Simulation summary

LaNi₂Si (110) (space group #63) (treated as non-magnetic) was studied in r2SCAN, where its workfunction equals 2.81 eV.
Within r2SCAN, B₃ScW (space group #63) is found to have a formation energy from the elements of -0.73 eV per atom.
Al₂Cr₃Mn (space group #99) was studied in r2SCAN, where its Wulff shape elongation equals 1.02, its flatness of the minimum-surface-energy crystal shape equals 1, its proportion of the equilibrium particle surface occupied by the dominant facet type equals 37 %, its weighted surface energy of the Wulff shape equals 1.817 J/m^2, its nanoparticle formation energy (size 5 nm) equals 0.052 eV per atom and its ECS sphericity equals 0.93.
Within r2SCAN, Al₇O₄₈SbTa₁₆ (space group #69) is found to have a formation energy from the elements of -2.97 eV per atom.
Ba₃Sn₂ (201) (space group #127) was studied in r2SCAN, where its surface energy equals 0.47 J/m^2.
Ga₁₅Mo₈O₄₈Sc (space group #42) was studied in r²SCANh, where its volume equals 10.3 Å³ per atom.
GaPt₃Sc₄ (space group #160) was studied in r2SCAN, where its volume equals 17.9 Å³ per atom.
InIr (313̄) (space group #12) was studied in r2SCAN, where its workfunction equals 4.65 eV.
Pt2MnAl (space group I4/mmm) was studied in r2SCAN, where its crystal density equals 13.51 g/cm³, its energy relative to competing phases equals 28 meV atom⁻¹, its E_coh per atom equals 5.45 eV per atom and its total density of states (TDOS) at EF equals 0.26 per eV per atom.
A neutral Ag vacancy in RaAg2GeS4 (space group I-42m) (Ag-rich) was studied in r²SCAN+rVV10, where its formation enthalpy equals 0.37 eV.
Ba₄Nb₉O₁₈Zr (space group #139) was studied in r2SCAN, where its net magnetization equals 0.00 μ_B/atom.
Within r2SCAN, a neutral W vacancy defect in rubidium scandium double tungstate (space group #164) (W-rich growth conditions) is found to have a formation enthalpy of 13.00 eV.
Within r²SCAN+rVV10, Co₃Ta₄ (space group #191) is found to have a net magnetization of 0.00 μ_B/atom.
IrTa₆W₅ (space group #71) was studied in r²SCAN+rVV10, where its formation energy from the elements equals -0.24 eV per atom.
Within r2SCAN, Cu₆O₈Ta (space group #97) is found to have a net magnetization of 0.00 μ_B/atom.
Cd₇Mg₈Se₁₂Te₄Zn (space group #1) was studied in HSEsol, where its formation energy from the elements equals -0.99 eV per atom.
Within HSE06, HfLi₂N₂ (space group #164) is found to have a calculated direct gap Eg^dir of 3.86 eV and a calculated Eg (with SOC) of 2.89 eV.
Bi₇ReSb₂₄Se₄₈ (space group #8) was studied in r²SCAN+rVV10 (remark: the magnetic order is undecided), where its maximum on-site magnetic moment equals 1.17 μ_B, its spontaneous magnetization equals 0.01 T and its magnetic energy difference ΔE = E_other − EFM (lowest-energy other order) equals 0.0 meV per magnetic atom.
Within r2SCAN, Al₄C₆Zr₃ (space group #166) is found to have a bulk modulus of 199 GPa.
Within r²SCAN+U, Cr₃O₆V (space group #146) is found to have a shear modulus G of 99 GPa and a Young's modulus of 259 GPa.
Within r²SCAN+rVV10, CaF₄Pd (space group #140) is found to have a crystal density of 4.66 g/cm³, an energy relative to competing phases of 13 meV atom⁻¹ and an E_coh per atom of 4.55 eV per atom. In the lab, it shows a density of 4.59 g/cm³ (KBrF4 type, pycnometry).
Within r²SCAN+rVV10, palladium(II) selenide (space group #194) (remark: with most of the surface rearranged) is found to have a Wulff shape elongation of 1.07, a flatness of the minimum-surface-energy crystal shape of 1, a proportion of the equilibrium particle surface occupied by the dominant facet type of 35 %, a weighted surface energy of the Wulff shape of 0.727 J/m^2, a nanoparticle formation energy (size 5 nm) of -0.206 eV per atom and an ECS sphericity of 0.96.
BaCF₂O₃Zn (101̄2) (space group #176) was studied in r2SCAN, where its surface energy equals 0.59 J/m^2.
Within r²SCAN+rVV10, F₁₀K₄Zn₃ (space group #139) is found to have a weighted surface energy of the Wulff shape of 0.46 J/m^2, a proportion of the equilibrium particle surface occupied by the dominant facet type of 50 %, a flatness of the minimum-surface-energy crystal shape of 1.814, a Wulff shape elongation of 1, an ECS sphericity of 0.80 and a nanoparticle formation energy (size 5 nm) of -2.831 eV per atom.